Calculated properties

1. Nb₆WRh (space group I4/mmm): HSE12s DOS within ~0.4 eV of E_F 0.595 states/eV per atom
2. Pd3Ni7 (space group C2/m), neutral Ni vacancy (site 1 of 4), 30-atom cell: PBEsol DOS within ~0.4 eV of E_F 1.487 states/eV per atom, spin polarisation in the vicinity of the Fermi level -61.76 %, highest spin magnetic moment among all atomic sites 0.795 μ_B
3. BaLa₅Sb₆ (space group C2/m), zirconium atom occupying a lanthanum lattice site (site 3 of 3), 1-in-15 replacement: HSE03 DOS within ~0.4 eV of E_F 0.322 states/eV per atom
4. Ti₃Co₂Pd₂As₄ (space group Pm): PBEsol DOS within ~0.4 eV of E_F 0.671 states/eV per atom
5. Ca₄Rh₄In₁₅Sn (space group Amm2): MS-B86bl DOS within ~0.4 eV of E_F 0.237 states/eV per atom
6. Ti₁₂InSn₃ (space group Pmmm), neutral missing tin atom (site 1 of 2), supercell of 32 atoms: r2SCAN+SOC DOS within ~0.4 eV of E_F 1.474 states/eV per atom
7. Sc5TiAs6 (space group C2/m), neutral As vacancy (site 1 of 2), 36-atom cell: LDA DOS within ~0.4 eV of E_F 0.406 states/eV per atom
8. Sc₂PAs (space group R-3m), neutral interstitial lithium atom, supercell of 28 atoms: PBEsol DOS within ~0.4 eV of E_F 0.161 states/eV per atom
9. MoP₂ (space group Cmc2₁), selenium atom occupying a molybdenum lattice site, 1-in-12 replacement: SG4 DOS within ~0.4 eV of E_F 0.203 states/eV per atom
10. Ta₂AuAl (space group Immm), lithium atom occupying a gold lattice site, 1-in-9 replacement: r2SCAN+D3(BJ)-ATM DOS within ~0.4 eV of E_F 0.549 states/eV per atom
11. Zr₃CN (space group Imm2): HSE06 DOS within ~0.4 eV of E_F 0.310 states/eV per atom, mixing enthalpy with respect to Immm Zr₃N₂ and Immm Zr₃C₂ -27.42 meV atom⁻¹
12. TiV₅Sb₂ (space group P-4m2), neutral vanadium-on-titanium antisite, supercell of 32 atoms: LDA DOS within ~0.4 eV of E_F 1.130 states/eV per atom
13. NiAgAl₃ (space group R3m), neutral missing nickel atom, supercell of 35 atoms: AM05 DOS within ~0.4 eV of E_F 0.500 states/eV per atom
14. RhPt₄Al₅ (space group P4/m), neutral interstitial nitrogen atom, supercell of 30 atoms: PBEsol DOS within ~0.4 eV of E_F 0.290 states/eV per atom
15. Ti₂MoPd (space group P4/mmm), chromium atom occupying a molybdenum lattice site, 1-in-8 replacement: HSE06 DOS within ~0.4 eV of E_F 0.491 states/eV per atom
16. Ca₂ZnNSb (space group P4/mmm): PBEsol DOS within ~0.4 eV of E_F 0.119 states/eV per atom, modulus of rigidity (Hill average) 48.63 GPa, Young's modulus E in the Hill approximation 118.5 GPa, C11 129.0 GPa, C12 17.07 GPa, C13 53.01 GPa
17. cubic Nb₃Sn, iron atom occupying a tin lattice site, 1-in-8 replacement: r2SCAN DOS within ~0.4 eV of E_F 1.031 states/eV per atom, spin polarisation in the vicinity of the Fermi level -10.93 %, total spin moment per cell 1.18 μ_B
18. RuNiGaAl (space group Pmmm): r2SCAN+rVV10 DOS within ~0.4 eV of E_F 0.293 states/eV per atom
19. Co₂PtCu₅ (space group Cmmm), manganese atom occupying a cobalt lattice site (next to 2 Co and 10 Cu), 1-in-8 replacement: HSE06 DOS within ~0.4 eV of E_F 0.254 states/eV per atom, spin polarisation in the vicinity of the Fermi level -16.26 %, total spin moment per cell 19.2 μ_B, highest spin magnetic moment among all atomic sites 4.352 μ_B
20. CuNiP (space group F-43m), zinc atom occupying a nickel lattice site, 1-in-8 replacement: HSE06 DOS within ~0.4 eV of E_F 0.424 states/eV per atom
21. NiAs-type ScTe, molybdenum atom occupying a scandium lattice site, 1-in-24 replacement: TM DOS within ~0.4 eV of E_F 0.792 states/eV per atom
22. ScCo₄Zn (space group F-43m), neutral cobalt-on-zinc antisite, supercell of 24 atoms: HSE06 DOS within ~0.4 eV of E_F 0.371 states/eV per atom, spin polarisation in the vicinity of the Fermi level -25.79 %, total spin moment per cell 24.56 μ_B, highest spin magnetic moment among all atomic sites 1.894 μ_B
23. Zr₃Cr₂N₅ (space group C2/m), neutral missing zirconium atom (site 2 of 2), supercell of 30 atoms: r2SCAN DOS within ~0.4 eV of E_F 0.207 states/eV per atom, spin polarisation in the vicinity of the Fermi level -17.52 %, total spin moment per cell 14.65 μ_B, highest spin magnetic moment among all atomic sites 2.442 μ_B
24. Ca5Ge3 (space group I4/mcm), As substituting for Ge (9-fold site), 1 in 12: TM DOS within ~0.4 eV of E_F 0.376 states/eV per atom
25. Zr₅TiIr₂ (space group P-4m2): r2SCAN DOS within ~0.4 eV of E_F 1.155 states/eV per atom
26. B2 VRu (space group Pm-3m), lutetium atom occupying a vanadium lattice site, Lu doping level: 25%: PBEsol DOS within ~0.4 eV of E_F 1.279 states/eV per atom
27. NaRuBi₂O₆ (space group R3): PBEsol DOS within ~0.4 eV of E_F 0.498 states/eV per atom
28. Mg₃Hf₃Zr (space group P6₃/m), neutral missing hafnium atom, supercell of 28 atoms: PBEsol DOS within ~0.4 eV of E_F 0.886 states/eV per atom
29. NbW₃S₅Se₃ (space group P3m1), neutral missing sulfur atom (site 2 of 5), supercell of 36 atoms: GAM DOS within ~0.4 eV of E_F 0.245 states/eV per atom
30. Ag6Zn6Sn (space group C2/m), Mg substituting for Zn (site 1 of 2), 1 in 12: PBEsol DOS within ~0.4 eV of E_F 0.267 states/eV per atom
31. Sr₃Ni₄Sb₄ (space group I-42m), neutral nickel-on-antimony antisite, supercell of 33 atoms: r2SCAN DOS within ~0.4 eV of E_F 0.765 states/eV per atom
32. La₄Br₅Cl (space group C2/m), neutral missing bromine atom (site 2 of 3), supercell of 30 atoms: HSE06 DOS within ~0.4 eV of E_F 0.360 states/eV per atom